Relaxed structures from a DFT study of these cases:
- In on Si's site with added H near the interface of HfO2 on Si(001)
- In on Si's site near the interface of HfO2 on Si(001)

They can include metastable forms and reference structures, such as a clean host or a free molecule. Learned potentials proposed many of the starting structures, and made any amorphous part.

A periodic cell (H4Hf39InO90Si103, charge -1), relaxed in HSE06:
237
Lattice="10.8885 0 0 0 10.8885 0 -0.3885 -0.5417 31.6355" pbc="T T T"
O 1.346 9.352 0.177
O 1.19 4.132 0.295
Si 7.643 8.385 0.391
Si 0.173 10.477 0.404
Si 5.378 10.715 0.444
Si 2.41 3.067 0.55
Si 5.841 4.967 0.735
Si 10.876 5.181 0.659
Si 2.404 8.222 0.705
Si 7.457 3.179 0.761
Si 1.243 1.309 1.687
Si 9.337 9.474 1.694
Si 6.552 1.331 1.857
Si 9.315 4.025 1.94
Si 3.982 4.1 1.927
Si 6.704 6.793 1.901
Si 3.941 9.503 1.89
Si 1.149 6.741 1.971
Si 8.03 -0.027 3.115
Si 2.56 0.013 3.182
Si 10.737 2.598 3.152
Si 5.292 8.12 3.234
Si 10.635 8.146 3.197
Si 5.225 2.653 3.276
Si 2.596 5.437 3.272
Si 8.058 5.47 3.299
Si 9.366 1.295 4.544
Si 1.204 4.011 4.53
Si 1.163 9.514 4.514
Si 6.68 9.509 4.528
Si 3.888 1.316 4.623
Si 6.632 4.053 4.562
Si 3.92 6.798 4.623
Si 9.394 6.802 4.653
Si 5.304 -0.041 5.909
Si 10.71 -0.049 5.92
Si 2.543 2.692 5.947
Si 8.005 2.678 5.894
Si 5.275 5.4 5.942
Si 10.767 5.395 5.923
Si 2.523 8.162 5.914
Si 7.999 8.161 5.944
Si 9.366 4.043 7.243
Si 1.183 1.322 7.269
Si 6.652 1.322 7.287
Si 3.911 4.048 7.315
Si 1.212 6.766 7.303
Si 6.643 6.775 7.269
Si 3.917 9.504 7.251
Si 9.363 9.495 7.315
Si 2.565 -0.027 8.608
Si 10.719 2.693 8.598
Si 8.016 5.411 8.601
Si 5.26 8.126 8.593
Si 8.001 -0.037 8.674
Si 5.286 2.677 8.657
Si 2.563 5.414 8.685
Si 10.72 8.119 8.662
Si 3.896 1.313 10.004
Si 9.399 1.35 9.981
Si 1.16 4.027 10
Si 6.668 4.071 9.976
Si 9.357 6.736 10.011
Si 3.951 6.796 10.007
Si 1.228 9.498 9.978
Si 6.599 9.453 9.984
Si 5.246 -0.075 11.341
Si -0.113 -0.011 11.327
Si 8.054 2.725 11.313
Si 5.299 5.414 11.341
Si 7.943 8.064 11.342
Si 2.524 2.68 11.355
Si 10.72 5.391 11.394
Si 2.576 8.151 11.357
Si 6.651 1.347 12.531
Si 3.868 4.098 12.626
Si 9.369 9.468 12.553
Si 1.231 6.776 12.704
Si 1.215 1.318 12.789
Si 9.369 4.039 12.795
Si 6.631 6.704 12.802
Si 3.895 9.484 12.788
Si 8.012 0.001 13.764
Si 10.686 8.14 13.923
Si 2.625 5.428 14.049
Si 5.23 8.069 14.129
Si 2.536 -0.053 14.208
Si -0.111 2.71 14.166
In 5.272 2.688 14.181
Si 8.016 5.363 14.219
Si 6.681 9.595 15.138
Si 9.234 1.298 15.267
Si 9.489 6.774 15.376
Si 1.103 9.388 15.392
Si 1.347 4.082 15.501
Si 3.934 6.686 15.605
Si 3.858 1.181 15.711
Si 6.726 4.102 15.747
Si 8.121 8.339 16.411
Si 10.328 10.59 16.536
Si 1.995 7.597 16.615
Si 0.344 5.852 16.688
Si 5.549 -0.039 16.77
Si 7.718 2.267 16.803
Si 2.934 2.954 16.927
Si 5.185 5.21 17.124
O 9.175 9.489 17.196
O 6.636 1.096 17.316
O 7.012 7.646 17.336
O 4.082 4.003 17.585
O 10.602 0.416 18.004
H 8.488 2.637 18.014
H 2.191 8.042 18.014
O 5.074 9.85 18.016
O -0.041 5.416 18.2
O 2.359 2.442 18.384
O 5.699 5.805 18.574
Hf 5.984 8.001 19.018
Hf 9.22 10.237 19.291
Hf 0.988 1.405 19.45
O 7.72 8.981 19.423
O 1.683 10.316 19.542
O 3.907 7.912 19.596
Hf 3.687 10.006 19.714
O 10.561 2.841 19.794
O 8.07 0.886 19.911
O 4.311 1.079 19.943
Hf 10.102 4.865 19.945
O 8.57 6.159 19.866
O 5.946 3.029 20.059
Hf 3.905 3.19 20.169
O 10.111 8.765 20.301
O 2.471 4.592 20.5
Hf 6.815 4.98 20.459
O 8.489 3.784 20.636
O 5.481 9.766 20.662
O 10.483 0.39 20.771
Hf 6.225 0.939 20.782
O 6.515 7.151 20.766
O 2.064 1.985 21.073
O 4.803 5.081 21.066
Hf 3.335 6.636 21.139
Hf 8.379 7.865 21.178
Hf 9.203 2.023 21.369
O 0.322 5.281 21.538
Hf 0.849 9.593 21.469
O 1.506 7.657 21.581
O 2.934 10.091 21.638
O 7.626 9.881 21.907
O 7.313 1.955 22.199
O 4.007 2.911 22.228
Hf 1.653 3.821 22.281
O 4.407 7.687 22.343
O 9.126 6.362 22.433
O 6.887 4.943 22.508
O -0.234 2.83 22.563
O 5.237 0.512 22.659
Hf 3.191 0.894 22.73
Hf 5.702 9.12 22.749
O 10.174 8.741 22.846
O 3.023 5.459 22.939
Hf 0.148 6.774 22.994
Hf 4.993 4.543 23.215
O 1.061 -0.244 23.271
O 7.41 7.967 23.271
O 9.223 0.771 23.409
O 2.029 2.267 23.681
Hf 8.616 9.762 23.721
Hf 7.827 6.016 24.025
Hf 0.202 1.489 24.085
Hf 6.767 1.498 24.1
O 0.858 5.058 24.063
O 1.624 7.744 24.349
O 5.925 3.239 24.41
O 6.667 10.367 24.425
O 3.304 -0.238 24.491
O 5.728 5.994 24.524
O 9.929 6.659 24.848
O 4.972 8.594 24.766
Hf 2.605 6.013 24.947
O 3.652 4.266 25.085
O 8.544 4.421 25.23
Hf 1.659 9.599 25.252
O 0.243 2.867 25.544
O 5.137 1.332 25.622
O 8.848 9.614 25.715
O 0.731 0.416 25.794
O 7.978 1.52 25.777
Hf 10.514 4.812 25.771
O 7.652 7.039 25.859
Hf 4.784 10.274 25.894
Hf 5.678 7.258 26.104
Hf 4.395 3.015 26.378
O 3.658 6.838 26.493
O 1.411 5.671 26.55
Hf 9.413 7.777 26.572
O 0.341 8.732 26.725
O 3.054 9.5 26.781
Hf 7.813 3.287 26.872
O 5.952 4.177 26.909
O 6.227 9.194 27.059
Hf 8.019 -0.133 27.322
O 2.527 2.698 27.339
Hf 0.495 1.832 27.357
O 9.791 3.394 27.367
O 9.905 5.999 27.519
O 9.833 0.501 27.865
O 4.51 0.308 27.955
O 7.124 1.699 28.047
Hf 2.343 6.66 28.12
O 6.111 6.729 28.125
O 8.912 8.907 28.218
O 1.445 0.221 28.55
O 7.835 4.327 28.749
O 3.688 5.28 28.682
Hf -0.061 9.727 28.684
O 4.745 2.944 28.78
Hf 3.127 9.928 28.794
Hf 5.861 4.88 28.893
Hf 10.112 4.631 29.027
O 1.648 8.457 28.983
O 0.551 2.979 29.086
O 6.946 -0.451 29.191
Hf 2.525 3.611 29.158
O 1.22 5.36 29.188
Hf 6.361 8.479 29.184
Hf 5.648 1.158 29.285
O 4.383 8.453 29.259
O 7.486 7.366 30.501
O 10.236 10.236 30.522
O 4.46 -0.017 30.67
O 2.774 2.429 30.751
O 5.38 4.846 30.812
H 7.284 2.302 30.919
O 9.79 5.108 30.922
H 2.667 7.008 31.184
O 6.097 9.021 31.6

A periodic cell (H5Hf39InO90Si103, charge -2), relaxed in r2SCAN:
238
Lattice="10.8885 0 0 0 10.8885 0 -0.3885 -0.5417 31.6355" pbc="T T T"
O 1.35 9.348 0.146
O 1.211 4.146 0.25
Si 7.653 8.374 0.369
Si 0.176 10.474 0.392
Si 5.377 10.706 0.424
Si 2.42 3.066 0.528
Si -0.001 5.182 0.644
Si 7.464 3.175 0.718
Si 5.843 4.969 0.715
Si 2.412 8.216 0.674
Si 1.253 1.308 1.667
Si 9.342 9.468 1.68
Si 6.562 1.329 1.826
Si 9.326 4.015 1.913
Si 3.99 4.098 1.911
Si 6.714 6.79 1.884
Si 3.949 9.493 1.871
Si 1.162 6.741 1.955
Si 8.036 -0.028 3.101
Si 10.749 2.596 3.139
Si 2.572 0.011 3.164
Si 5.305 8.119 3.223
Si 10.648 8.144 3.186
Si 5.24 2.652 3.259
Si 2.607 5.437 3.262
Si 8.074 5.465 3.278
Si 9.379 1.293 4.534
Si 1.216 4.01 4.526
Si 6.649 4.054 4.55
Si 1.177 9.515 4.504
Si 6.69 9.51 4.523
Si 3.903 1.314 4.609
Si 3.934 6.797 4.616
Si 9.405 6.795 4.64
Si 5.317 -0.037 5.909
Si 10.727 -0.049 5.916
Si 2.561 2.691 5.943
Si 8.023 2.684 5.888
Si 5.297 5.402 5.935
Si 10.777 5.394 5.92
Si 2.538 8.166 5.909
Si 8.014 8.157 5.937
Si 1.199 1.322 7.272
Si 6.668 1.333 7.284
Si 3.938 4.049 7.31
Si 9.382 4.043 7.252
Si 1.222 6.769 7.298
Si 6.658 6.775 7.275
Si 3.932 9.507 7.254
Si 9.38 9.491 7.309
Si 2.583 -0.021 8.62
Si 10.734 2.688 8.611
Si 8.031 5.411 8.614
Si 5.271 8.126 8.602
Si 8.021 -0.03 8.659
Si 5.315 2.691 8.67
Si 2.584 5.419 8.669
Si 10.736 8.12 8.669
Si 3.919 1.323 10.016
Si 9.404 1.344 9.995
Si 1.197 4.03 9.989
Si 6.694 4.08 10.012
Si 9.373 6.739 10.026
Si 3.955 6.791 10.014
Si 1.244 9.502 9.992
Si 6.617 9.473 9.971
Si -0.096 -0.009 11.342
Si 8.083 2.732 11.348
Si 7.958 8.103 11.337
Si 5.274 -0.063 11.355
Si 2.553 2.694 11.376
Si -0.113 5.394 11.387
Si 5.318 5.434 11.363
Si 2.593 8.158 11.373
Si 6.669 1.354 12.568
Si 9.396 9.465 12.577
Si 3.901 4.105 12.661
Si 1.244 6.787 12.725
Si 1.245 1.315 12.805
Si 9.477 4.016 12.782
Si 6.612 6.788 12.783
Si 3.909 9.502 12.803
H 6.915 4.247 13.022
Si 8.031 -0.003 13.784
Si 7.825 5.156 14.012
Si 10.645 8.083 13.965
Si 2.641 5.435 14.069
Si 5.229 8.1 14.149
Si 2.539 -0.065 14.225
Si -0.06 2.7 14.191
In 5.274 2.673 14.251
Si 6.701 9.594 15.164
Si 9.248 1.304 15.286
Si 9.391 6.651 15.332
Si 1.096 9.362 15.387
Si 1.363 4.095 15.532
Si 3.949 6.692 15.637
Si 3.834 1.152 15.775
Si 6.739 4.084 15.841
Si 8.143 8.294 16.404
Si 10.337 10.575 16.536
Si 1.99 7.591 16.637
Si 0.304 5.869 16.679
Si 5.564 -0.051 16.795
Si 7.733 2.25 16.857
Si 2.936 2.958 16.955
Si 5.196 5.2 17.166
O 9.185 9.471 17.21
O 6.656 1.065 17.382
O 7.024 7.634 17.36
O 4.083 3.999 17.672
O 10.608 0.416 18.011
H 2.162 8.049 18.038
O 5.086 9.822 18.038
H 8.534 2.583 18.06
O -0.048 5.419 18.21
O 2.353 2.459 18.427
O 5.695 5.816 18.623
Hf 5.984 8.001 19.018
Hf 9.217 10.232 19.282
O 7.711 8.99 19.437
Hf 0.974 1.399 19.451
O 3.899 7.906 19.611
O 1.675 10.309 19.552
Hf 3.679 9.999 19.703
O 10.557 2.843 19.805
O 8.068 0.885 19.917
O 4.298 1.079 19.932
Hf 10.094 4.871 19.941
O 8.559 6.174 19.868
O 5.939 3.034 20.046
Hf 3.892 3.192 20.124
O 10.114 8.761 20.294
Hf 6.805 4.991 20.449
O 2.46 4.59 20.496
O 8.474 3.787 20.628
O 5.468 9.772 20.673
O 10.475 0.387 20.787
Hf 6.217 0.949 20.769
O 6.507 7.174 20.8
O 2.049 1.973 21.086
O 4.795 5.088 21.069
Hf 3.326 6.633 21.135
Hf 8.379 7.873 21.183
Hf 9.195 2.029 21.366
O 0.316 5.281 21.539
Hf 0.846 9.594 21.469
O 1.499 7.655 21.585
O 2.933 10.09 21.645
O 7.619 9.89 21.915
O 7.3 1.975 22.187
O 4.007 2.909 22.215
Hf 1.65 3.814 22.272
O 9.118 6.352 22.435
O 4.39 7.684 22.356
O 6.881 4.944 22.506
O -0.243 2.834 22.571
O 5.24 0.521 22.661
Hf 3.197 0.904 22.721
Hf 5.695 9.115 22.738
O 10.155 8.735 22.842
O 3.013 5.448 22.941
Hf 0.142 6.769 22.991
Hf 4.987 4.531 23.204
O 1.037 -0.258 23.284
O 7.404 7.97 23.289
O 9.196 0.784 23.418
O 2.027 2.264 23.69
Hf 8.61 9.764 23.723
Hf 7.813 6.016 24.019
Hf 0.195 1.488 24.085
Hf 6.777 1.499 24.086
O 0.847 5.053 24.064
O 1.622 7.743 24.349
O 5.948 3.247 24.405
O 6.655 10.371 24.44
O 3.294 -0.23 24.49
O 5.704 5.997 24.519
O 9.926 6.668 24.849
O 4.955 8.598 24.763
Hf 2.605 6.008 24.943
O 3.642 4.252 25.091
O 8.537 4.423 25.219
Hf 1.653 9.599 25.248
O 0.237 2.87 25.543
O 5.132 1.344 25.613
O 8.843 9.621 25.719
O 0.72 0.414 25.804
O 7.983 1.522 25.778
Hf 10.507 4.816 25.766
O 7.64 7.033 25.866
Hf 4.779 10.284 25.886
Hf 5.663 7.263 26.094
Hf 4.384 3.01 26.393
O 1.403 5.668 26.55
O 3.651 6.839 26.494
Hf 9.399 7.779 26.572
O 0.337 8.725 26.728
O 3.048 9.499 26.784
Hf 7.797 3.293 26.852
O 5.94 4.197 26.894
O 6.225 9.21 27.058
Hf 7.999 -0.125 27.315
O 2.507 2.701 27.34
Hf 0.476 1.836 27.357
O 9.771 3.389 27.364
O 9.891 6.002 27.519
O 4.493 0.33 27.948
O 9.814 0.506 27.867
O 7.098 1.713 28.036
Hf 2.329 6.674 28.117
O 6.103 6.741 28.117
O 8.892 8.905 28.224
O 1.433 0.229 28.552
O 7.825 4.337 28.747
O 3.673 5.295 28.682
Hf -0.073 9.728 28.679
O 4.732 2.961 28.764
Hf 3.12 9.937 28.798
Hf 5.856 4.898 28.879
Hf 10.091 4.634 29.022
O 1.637 8.466 28.993
O 0.532 2.981 29.094
O 6.934 -0.434 29.197
Hf 2.508 3.623 29.152
O 1.2 5.373 29.185
O 4.377 8.453 29.249
Hf 6.362 8.488 29.179
Hf 5.63 1.175 29.285
O 7.498 7.353 30.475
O 10.219 10.238 30.513
O 4.436 -0.027 30.653
O 2.789 2.418 30.726
O 5.369 4.87 30.795
H 7.28 2.302 30.87
O 9.778 5.122 30.917
H 2.672 7 31.149
O 6.099 9.011 31.562

A periodic cell (H5Hf39InO90Si103, charge -2), relaxed in r2SCAN:
238
Lattice="10.8885 0 0 0 10.8885 0 -0.3885 -0.5417 31.6355" pbc="T T T"
O 1.328 9.337 0.142
O 1.192 4.136 0.252
Si 7.638 8.367 0.37
Si 0.16 10.47 0.392
Si 5.357 10.695 0.421
Si 2.406 3.061 0.529
Si 10.872 5.178 0.646
Si 7.443 3.169 0.715
Si 5.825 4.964 0.713
Si 2.392 8.21 0.674
Si 1.237 1.302 1.666
Si 9.326 9.465 1.678
Si 6.541 1.323 1.823
Si 9.305 4.012 1.91
Si 3.972 4.096 1.912
Si 6.698 6.782 1.883
Si 3.928 9.487 1.87
Si 1.145 6.736 1.958
Si 8.017 -0.032 3.098
Si 10.728 2.592 3.133
Si 2.553 0.006 3.166
Si 5.287 8.111 3.217
Si 10.63 8.142 3.187
Si 5.221 2.648 3.259
Si 2.589 5.433 3.263
Si 8.054 5.46 3.281
Si 9.359 1.291 4.53
Si 1.192 4.006 4.52
Si 1.158 9.512 4.508
Si 6.671 9.502 4.516
Si 3.883 1.31 4.61
Si 6.628 4.051 4.553
Si 3.918 6.793 4.614
Si 9.386 6.794 4.641
Si 5.299 -0.048 5.9
Si 10.704 -0.048 5.917
Si 2.535 2.688 5.938
Si 8.004 2.682 5.887
Si 5.274 5.399 5.941
Si 10.759 5.391 5.919
Si 2.525 8.161 5.907
Si 7.994 8.156 5.939
Si 1.178 1.322 7.274
Si 6.648 1.32 7.271
Si 3.905 4.043 7.31
Si 9.361 4.044 7.253
Si 1.21 6.766 7.292
Si 6.642 6.772 7.277
Si 3.916 9.502 7.254
Si 9.361 9.492 7.313
Si 2.561 -0.028 8.62
Si 5.287 2.67 8.646
Si 10.72 2.695 8.614
Si 8.012 5.41 8.62
Si 5.261 8.13 8.606
Si 8.001 -0.025 8.665
Si 2.556 5.415 8.68
Si 10.719 8.109 8.657
Si 3.896 1.315 10.014
Si 9.394 1.351 10
Si 1.166 4.032 10.02
Si 6.654 4.061 9.978
Si 9.354 6.741 10.024
Si 3.927 6.803 10.01
Si 1.22 9.496 9.987
Si 6.593 9.49 9.985
Si -0.107 -0.007 11.344
Si 8.045 2.733 11.326
Si 5.265 5.401 11.317
Si 7.957 8.114 11.314
Si 5.237 -0.068 11.363
Si 2.529 2.679 11.376
Si 10.718 5.396 11.408
Si 2.575 8.162 11.375
H 7.918 5.538 11.773
Si 6.661 1.34 12.554
Si 9.377 9.473 12.572
Si 3.872 4.098 12.651
Si 6.832 6.519 12.653
Si 1.243 6.767 12.718
Si 1.226 1.313 12.813
Si 9.341 4.073 12.799
Si 3.926 9.454 12.822
Si 8.013 -0.012 13.798
Si 10.688 8.124 13.943
Si 5.307 7.971 14.045
Si 2.636 5.428 14.083
Si 2.556 -0.064 14.219
Si -0.106 2.716 14.162
In 5.295 2.698 14.211
Si 8.041 5.324 14.325
Si 6.671 9.541 15.127
Si 9.247 1.298 15.281
Si 9.518 6.757 15.43
Si 1.117 9.381 15.406
Si 1.355 4.069 15.526
Si 3.976 6.704 15.613
Si 3.874 1.167 15.739
Si 6.744 4.072 15.835
Si 8.132 8.328 16.422
Si 10.339 10.589 16.54
Si 2.038 7.606 16.641
Si 0.392 5.859 16.725
Si 5.567 -0.08 16.772
Si 7.734 2.224 16.854
Si 2.943 2.944 16.947
Si 5.184 5.202 17.157
O 9.178 9.491 17.216
O 6.664 1.03 17.367
O 7.034 7.629 17.367
O 4.082 3.992 17.663
O 10.608 0.422 18.017
H 2.208 8.085 18.035
O 5.077 9.813 18.03
H 8.514 2.583 18.063
O 0.005 5.427 18.248
O 2.361 2.435 18.415
O 5.701 5.807 18.613
Hf 5.984 7.997 19.022
Hf 9.219 10.236 19.289
O 7.713 8.991 19.438
Hf 0.978 1.4 19.455
O 3.904 7.899 19.617
O 1.677 10.308 19.556
Hf 3.682 9.996 19.703
O 10.561 2.844 19.808
O 8.07 0.889 19.919
O 4.304 1.074 19.935
O 8.567 6.17 19.865
O 5.945 3.029 20.045
Hf 10.103 4.871 19.958
Hf 3.898 3.186 20.128
O 10.116 8.76 20.297
Hf 6.81 4.986 20.448
O 2.465 4.582 20.498
O 8.479 3.786 20.639
O 5.471 9.765 20.671
O 10.477 0.387 20.791
Hf 6.221 0.942 20.774
O 6.513 7.165 20.795
O 2.055 1.97 21.088
O 4.8 5.083 21.068
Hf 3.33 6.629 21.14
Hf 8.382 7.869 21.182
Hf 9.198 2.027 21.373
Hf 0.851 9.593 21.472
O 0.327 5.279 21.55
O 1.503 7.654 21.588
O 2.939 10.085 21.646
O 7.621 9.892 21.915
O 7.303 1.97 22.191
O 4.012 2.905 22.218
Hf 1.659 3.811 22.279
O 9.125 6.351 22.434
O 4.398 7.678 22.358
O 6.886 4.944 22.506
O -0.237 2.833 22.573
O 5.242 0.514 22.662
Hf 3.2 0.898 22.724
Hf 5.697 9.115 22.743
O 10.161 8.735 22.846
O 3.019 5.444 22.944
Hf 0.148 6.77 22.998
Hf 4.993 4.53 23.206
O 1.044 -0.256 23.283
O 7.407 7.968 23.284
O 9.202 0.783 23.42
O 2.033 2.262 23.694
Hf 8.614 9.764 23.725
Hf 7.819 6.014 24.02
Hf 0.2 1.487 24.088
Hf 6.779 1.496 24.091
O 0.854 5.052 24.07
O 5.952 3.245 24.406
O 1.628 7.741 24.352
O 6.659 10.367 24.442
O 3.298 -0.234 24.492
O 5.711 5.994 24.521
O 4.959 8.597 24.765
Hf 2.609 6.006 24.949
O 9.929 6.666 24.851
O 3.647 4.251 25.096
O 8.541 4.422 25.223
Hf 1.656 9.597 25.253
O 0.241 2.87 25.545
O 5.133 1.341 25.615
O 8.845 9.621 25.72
O 0.723 0.413 25.806
O 7.984 1.52 25.781
Hf 10.512 4.816 25.771
O 7.645 7.035 25.863
Hf 4.779 10.281 25.892
Hf 5.668 7.262 26.096
Hf 4.386 3.007 26.397
O 3.656 6.841 26.495
O 1.408 5.67 26.556
Hf 9.403 7.779 26.575
O 0.339 8.725 26.728
O 3.048 9.501 26.787
Hf 7.801 3.29 26.856
O 5.944 4.191 26.898
O 6.226 9.205 27.061
Hf 8.002 -0.13 27.32
O 2.51 2.699 27.343
Hf 0.478 1.834 27.361
O 9.775 3.389 27.367
O 9.894 6.002 27.521
O 9.816 0.506 27.868
O 4.496 0.326 27.951
O 7.1 1.707 28.039
Hf 2.341 6.678 28.124
O 6.109 6.736 28.116
O 8.896 8.905 28.225
O 1.434 0.229 28.555
O 7.828 4.332 28.749
O 3.679 5.29 28.677
Hf -0.071 9.728 28.684
O 4.735 2.956 28.769
Hf 3.12 9.939 28.808
Hf 5.861 4.894 28.882
Hf 10.099 4.635 29.025
O 1.635 8.469 28.997
O 0.536 2.982 29.095
O 6.932 -0.442 29.202
Hf 2.512 3.622 29.155
O 1.207 5.374 29.189
O 4.362 8.432 29.235
Hf 6.349 8.482 29.182
Hf 5.633 1.171 29.29
O 7.485 7.346 30.475
O 10.21 10.243 30.512
O 4.418 -0.046 30.642
O 2.782 2.418 30.73
O 5.356 4.869 30.794
H 7.256 2.293 30.866
O 9.773 5.123 30.916
H 2.654 6.993 31.15
O 6.08 9 31.559

A periodic cell (H5Hf39InO90Si103, charge -1, net moment 1 μB), relaxed in r2SCAN:
238
Lattice="10.8885 0 0 0 10.8885 0 -0.3885 -0.5417 31.6355" pbc="T T T"
O 1.348 9.347 0.147
O 1.207 4.142 0.254
Si 7.651 8.372 0.368
Si 0.174 10.473 0.392
Si 5.374 10.704 0.421
Si 2.419 3.064 0.525
Si -0.004 5.181 0.643
Si 7.464 3.173 0.715
Si 5.842 4.966 0.713
Si 2.41 8.214 0.67
Si 1.252 1.306 1.664
Si 9.341 9.466 1.677
Si 6.561 1.328 1.822
Si 9.322 4.014 1.912
Si 3.988 4.097 1.909
Si 6.713 6.786 1.882
Si 3.946 9.491 1.867
Si 1.161 6.739 1.951
Si 8.034 -0.029 3.095
Si 10.746 2.594 3.134
Si 2.57 0.008 3.161
Si 5.302 8.116 3.217
Si 10.647 8.143 3.181
Si 5.239 2.649 3.254
Si 2.606 5.436 3.256
Si 8.071 5.462 3.278
Si 9.375 1.291 4.527
Si 1.213 4.009 4.517
Si 6.645 4.05 4.548
Si 1.174 9.513 4.5
Si 6.688 9.508 4.514
Si 3.901 1.312 4.603
Si 3.931 6.796 4.61
Si 9.405 6.795 4.634
Si 5.314 -0.04 5.899
Si 10.722 -0.049 5.908
Si 2.559 2.69 5.932
Si 8.019 2.679 5.884
Si 5.291 5.4 5.93
Si 10.777 5.393 5.912
Si 2.536 8.163 5.903
Si 8.012 8.156 5.927
Si 9.379 4.043 7.239
Si 3.929 9.506 7.245
Si 1.198 1.322 7.259
Si 6.663 1.325 7.279
Si 3.93 4.047 7.304
Si 1.222 6.767 7.292
Si 6.656 6.776 7.263
Si 9.375 9.491 7.301
Si 2.578 -0.023 8.607
Si 10.737 2.693 8.594
Si 8.029 5.412 8.601
Si 5.273 8.129 8.591
Si 8.015 -0.038 8.659
Si 5.305 2.683 8.658
Si 2.579 5.417 8.668
Si 10.733 8.121 8.655
Si 3.91 1.319 10.005
Si 9.416 1.341 9.97
Si 1.188 4.027 9.991
Si 6.689 4.074 9.989
Si 9.37 6.741 10.01
Si 3.959 6.795 10
Si 1.242 9.498 9.978
Si 6.613 9.464 9.98
Si 5.263 -0.062 11.349
Si -0.097 -0.01 11.328
Si 8.089 2.72 11.313
Si 5.309 5.426 11.345
Si 7.958 8.081 11.341
Si 2.546 2.687 11.368
Si -0.126 5.407 11.38
Si 2.595 8.158 11.359
Si 6.671 1.359 12.544
Si 3.888 4.109 12.646
Si 9.382 9.476 12.562
Si 1.25 6.788 12.713
Si 1.231 1.317 12.795
Si 9.446 4.027 12.77
Si 6.616 6.746 12.794
Si 3.906 9.496 12.795
H 7.074 4.162 13.286
Si 8.02 0.003 13.782
Si 10.681 8.13 13.934
Si 2.635 5.434 14.067
Si 5.226 8.086 14.147
Si 2.544 -0.054 14.217
Si -0.086 2.702 14.184
In 5.292 2.704 14.224
Si 7.926 5.272 14.157
Si 6.69 9.595 15.155
Si 9.238 1.303 15.286
Si 9.47 6.737 15.356
Si 1.105 9.385 15.403
Si 1.356 4.083 15.517
Si 3.937 6.694 15.635
Si 3.858 1.171 15.743
Si 6.73 4.107 15.863
Si 8.119 8.315 16.42
Si 10.329 10.583 16.546
Si 1.988 7.597 16.643
Si 0.332 5.849 16.695
Si 5.559 -0.049 16.793
Si 7.732 2.252 16.858
Si 2.929 2.954 16.949
Si 5.168 5.218 17.177
O 9.181 9.468 17.202
O 6.649 1.075 17.366
O 7.011 7.624 17.353
O 4.063 4.009 17.643
O 10.594 0.417 18.014
H 2.162 8.041 18.046
O 5.072 9.828 18.024
H 8.525 2.604 18.058
O -0.051 5.41 18.209
O 2.344 2.433 18.399
O 5.674 5.823 18.625
Hf 5.976 8.003 19.036
Hf 9.216 10.233 19.297
O 7.713 8.986 19.425
Hf 0.975 1.401 19.465
O 1.67 10.307 19.548
O 3.894 7.907 19.607
Hf 3.673 10.001 19.712
O 10.552 2.842 19.802
O 8.066 0.889 19.911
O 4.306 1.076 19.925
O 8.553 6.166 19.861
O 5.945 3.034 20.042
Hf 10.089 4.867 19.956
Hf 3.901 3.186 20.161
O 10.113 8.756 20.297
O 2.462 4.583 20.497
Hf 6.807 4.984 20.465
O 8.478 3.785 20.647
O 5.473 9.759 20.662
O 10.472 0.384 20.789
Hf 6.219 0.935 20.776
O 6.506 7.169 20.8
O 2.056 1.972 21.086
O 4.796 5.079 21.077
Hf 3.325 6.631 21.143
Hf 8.38 7.871 21.188
Hf 9.193 2.022 21.38
O 0.319 5.282 21.541
Hf 0.846 9.59 21.476
O 1.501 7.653 21.586
O 2.934 10.086 21.644
O 7.624 9.889 21.904
O 7.295 1.966 22.191
O 4.016 2.898 22.227
Hf 1.647 3.817 22.282
O 9.119 6.352 22.43
O 4.392 7.684 22.354
O 6.884 4.941 22.512
O -0.242 2.835 22.57
O 5.235 0.503 22.658
Hf 3.192 0.892 22.738
Hf 5.697 9.114 22.746
O 10.161 8.737 22.843
O 3.013 5.446 22.943
Hf 0.143 6.77 22.997
Hf 4.989 4.533 23.22
O 1.046 -0.25 23.279
O 7.409 7.972 23.283
O 9.202 0.785 23.41
O 2.026 2.267 23.692
Hf 8.612 9.767 23.726
Hf 7.819 6.017 24.025
Hf 0.195 1.489 24.091
Hf 6.775 1.498 24.095
O 0.847 5.052 24.064
O 1.621 7.743 24.35
O 5.951 3.248 24.413
O 6.663 10.368 24.436
O 3.292 -0.233 24.497
O 5.709 6.001 24.52
O 9.924 6.668 24.848
O 4.958 8.601 24.762
Hf 2.604 6.009 24.95
O 3.646 4.254 25.094
O 8.538 4.424 25.219
Hf 1.651 9.594 25.261
O 0.24 2.87 25.545
O 5.13 1.34 25.61
O 8.851 9.623 25.718
O 0.717 0.411 25.804
O 7.987 1.523 25.775
Hf 10.508 4.815 25.77
O 7.642 7.038 25.864
Hf 4.777 10.282 25.896
Hf 5.665 7.265 26.098
Hf 4.386 3.009 26.397
O 3.651 6.842 26.494
O 1.403 5.669 26.552
Hf 9.399 7.779 26.577
O 0.34 8.72 26.734
O 3.047 9.498 26.789
Hf 7.797 3.295 26.855
O 5.941 4.2 26.895
O 6.227 9.21 27.057
Hf 8.002 -0.124 27.317
O 2.508 2.703 27.34
Hf 0.477 1.836 27.362
O 9.772 3.39 27.365
O 9.89 6.002 27.519
O 4.492 0.33 27.949
O 9.815 0.507 27.87
O 7.095 1.712 28.031
Hf 2.33 6.677 28.121
O 6.107 6.743 28.117
O 8.891 8.907 28.224
O 1.433 0.23 28.553
O 7.825 4.336 28.747
O 3.674 5.297 28.682
Hf -0.072 9.729 28.684
O 4.732 2.962 28.762
Hf 3.121 9.938 28.808
Hf 5.856 4.899 28.879
Hf 10.092 4.634 29.024
O 1.638 8.469 28.999
O 0.533 2.983 29.095
O 6.934 -0.433 29.197
Hf 2.509 3.626 29.152
O 1.2 5.375 29.187
O 4.379 8.452 29.248
Hf 6.363 8.488 29.18
Hf 5.63 1.176 29.284
O 7.497 7.351 30.475
O 10.216 10.241 30.515
O 4.432 -0.03 30.652
O 2.79 2.419 30.725
O 5.365 4.868 30.795
H 7.285 2.3 30.869
O 9.775 5.122 30.918
H 2.672 6.999 31.146
O 6.098 9.01 31.565
